crystal  space group  system  theory  remark  result
Hf2Ge  I4/mcm  ε = +4.5% along [100], all other strain components zero  DFT (r2SCAN)  doubtful  density of electronic states g(E) within roughly 0.2 eV on either side of the Fermi level 0.309 states/eV per atom
Mg2Ru2P  P4/mbm  -  r2SCAN+SOC  -  density of electronic states g(E) within roughly 0.2 eV on either side of the Fermi level 0.300 states/eV per atom
B2 PdAl  Pm-3m  +1.12% [110]/[001] shear strain  AM05  -  lowest Γ-point phonon frequency excluding acoustic modes (imaginary reported as negative) 236.9 cm⁻¹
Pb3Cd2S5  R-3m  -  PET-OMAD-S (machine-learned potential)  -  enthalpy of formation -0.5 eV per atom